r2SCAN run on TaNb3Mo4 (space group Pmmm), +1.6% uniaxial strain along [010], other dimensions held finished: DOS within ~0.2 eV of EF = 0.614 states/eV per atom, strain energy = 4.335 meV/atom, uniaxial tensile stress (negative in compression) = 4.909 GPa
PBEsol run on Nb2VB4 (space group Immm) finished: DOS within ~0.2 eV of EF = 0.370 states/eV per atom, polycrystalline shear modulus in the Voigt-Reuss-Hill approximation = 213.0 GPa, modulus of elasticity (Hill average) = 510.6 GPa, polycrystalline Poisson's ratio ν (Hill average) = 0.199, vL (polycrystal) = 9.119 km/s, polycrystalline shear wave velocity = 5.591 km/s